Calculations on YSnGe (Cmcm) with LDA yield an energy of formation of -0.6 eV per atom.
Calculations on CoZnO2 (R-3m) (initial space group C2/m) with LDA (remark: doubtful: it includes the strain energy of another functional's geometry) yield an energy of formation of -1.2 eV per atom.
Calculations on Ba4Al2TaNbO12 (I4/mmm) with PBEsol (remark: doubtful: it includes the strain energy of another functional's geometry) yield an energy of formation of -3.0 eV per atom.
With LAK, we obtain for ordered Ta0.5Nb0.5P (P3m1) (remark: doubtful: it includes the strain energy of another functional's geometry) an energy of formation of -0.5 eV per atom.